First-principles data

Compound  Case  Method  Remark  Ionization energy (IE) from the bulk VBM to the mean vacuum level of the two faces [eV]
free-standing ZrO2 slab (parent phase: monoclinic P21/c, orientation: (100), cation layers: 4)  bare  one-shot HSE06 on r²SCAN+rVV10 orbitals and geometries  this method missed its lab check; the k-mesh can miss a band edge  8.51